First-principles data

| Compound | Space group | Theory | Result |
|---|---|---|---|
| MgCrSi2O6 | C2/c | r2SCAN+U shifted to the HSE06 gap | n (λ = 589 nm, E at 25° to a) 1.67; refractive index along the b axis at 589 nm 1.67; refractive index (589 nm, 46° from c) 1.72 |
| monoclinic V2I3Br3 | Pm, No. 6 | HSE06 | computed E_g (direct) 1.93 eV; computed E_gap with SO coupling 1.78 eV |
| monoclinic C12H11N3O | P21, No. 4 | r2SCAN+rVV10 | electron effective mass along the b axis 4.4 m₀; m_e* (2° from [100]) 4.6 m₀ |
| orthorhombic MnCu3O6 | Cmmm, No. 65 | r2SCAN+U | shear modulus μ 63.6 GPa; E-modulus 171 GPa; Poisson's coefficient ν 0.35; mass per unit volume 5.74 g/cm3; bulk modulus 181 GPa; universal elastic anisotropy index 1.0 |
| triclinic C14H11Br2N3O2 | P-1, No. 2 | HSE06 | computed E_g (direct) 3.53 eV; computed E_gap with SO coupling 3.52 eV |
| Ba8MgGa2 | Imm2 | r2SCAN | minimum Ba–Ga interatomic distance 3.40 angstrom; minimum Ba–Mg interatomic distance 3.60 angstrom |
| tetragonal ZnMgSrBa | P4mm, No. 99 | r2SCAN | interband imaginary permittivity ε″ at 3 eV 5.8; interband imaginary permittivity ε″ at 5 eV 2.1 |
| orthorhombic PtRh4V | Cmmm, No. 65 | r2SCAN | colour parameter L* 90; CIE a* 1; b* value 1; colour coordinate C* (CIELAB) 1 |
| monoclinic MoLaN3 | C2/c, No. 15 | r2SCAN | slope of E_g versus pressure -7.1 meV/GPa; computed hydrostatic deformation potential of the gap (dE_g/dlnV) 0.60 eV; computed volume deformation potential of the minimum direct band gap 0.48 eV; bulk modulus 83.6 GPa |
| tetragonal Mn2HoSi2 | I4/mmm, No. 139 | r2SCAN | Re ε_r at 633 nm wavelength 3.0; imaginary dielectric function ε_2(633 nm) 17 |
| monoclinic Cu2Ba5 | C2/c, No. 15 | r2SCAN | formation energy 0.04 eV/atom |
| orthorhombic Pd3Ba2P | Pmm2, No. 25 | r2SCAN | 400–700 nm absorption cross section per volume of a sphere in water in the small-particle limit 20 μm²/μm³; 700–1350 nm absorption cross section per volume of a sphere in water in the small-particle limit 6.4 μm²/μm³ |
| rhombohedral Mo2Ba3O6N2 | R-3m, No. 166 | r2SCAN | effective mass of electrons 1.50 m₀ |
| monoclinic Al7Zn4Y3 | C2/m, No. 12 | r2SCAN | reflectance at a wavelength of 450 nm 60 %; reflectance at a wavelength of 550 nm 59 %; reflectance at a wavelength of 633 nm 58 %; reflectance at a wavelength of 650 nm 58 % |
| Cs2La2PaSe6 | C2/m | r2SCAN+rVV10 | average Bader charge of Cs 0.80 e; average Bader charge of La 1.85 e; average Bader charge of Pa 2.12 e; average Bader charge of Se -1.24 e |
| tetragonal ScCu2LaO2Se2 | P4mm, No. 99 | r2SCAN + SOC | r2SCAN band gap with spin-orbit coupling 1.00 eV |